| Compound | Case | Functional | Result |
|---|---|---|---|
| [Zn(C6H12NO4)(H2O)2]⁺ in aqueous solution | distorted octahedral, singlet, ligand bound by 2 alcohol OH, 1 amine N and 1 carboxyl O, protonated at coordinated alcohol O ×2; ligand, in any protonation state: bicinate | ωB97M-V/SMD//B3LYP-D4 with no outer waters | E(HOMO) -9.640 eV; LUMO energy (may be a diffuse state) 0.458 eV; solvation energy from a continuum solvent model -369.1 kJ mol⁻¹; dipole moment relative to the centre of mass 15.06 D |
| aqueous [Mn(C3H3O4)(H2O)4]⁺ | octahedral, sextet, ligand bound by 2 carboxyl O, protonated at carboxyl O; ligand, in any protonation state: malonate | ωB97M-V/SMD//B3LYP-D4 with no outer waters | E(HOMO) -9.335 eV; LUMO energy (may be a diffuse state) 0.425 eV; solvation energy from a continuum solvent model -403.8 kJ mol⁻¹; dipole moment relative to the centre of mass 19.23 D |
| [Ge(HPO4)(H2PO4)(OH)3(H2O)]2- (solvent: water) | octahedral, singlet, ligand bound by 2 phosphoryl O, protonated at phosphoryl O ×3; ligand, in any protonation state: phosphate | ωB97M-V/SMD//B3LYP-D4 with no outer waters | E(HOMO) -10.107 eV; LUMO energy (may be a diffuse state) 0.719 eV; solvation energy from a continuum solvent model -809.0 kJ mol⁻¹; dipole moment relative to the centre of mass 15.95 D |
| [Ru(NO3)(OH)3(H2O)2]⁰(aq) | octahedral, triplet, ligand bound by 1 O; ligand, in any protonation state: nitrate | ωB97M-V/SMD//B3LYP-D4 with no outer waters | E(HOMO) -9.981 eV; LUMO energy (may be a diffuse state) -1.394 eV; solvation energy from a continuum solvent model -149.5 kJ mol⁻¹; dipole moment μ 13.02 D |
| aqueous [Ce(C2H5NO2)2(OH)2(H2O)4]²⁺ ion | dodecahedral, singlet, ligand bound by 2 carboxyl O, protonated at amine N ×2; ligand, in any protonation state: glycinate | ωB97M-V/SMD//B3LYP-D4 with no outer waters | E(HOMO) -10.803 eV; LUMO energy (may be a diffuse state) -1.355 eV; solvation energy from a continuum solvent model -900.3 kJ mol⁻¹; dipole moment relative to the centre of mass 19.78 D |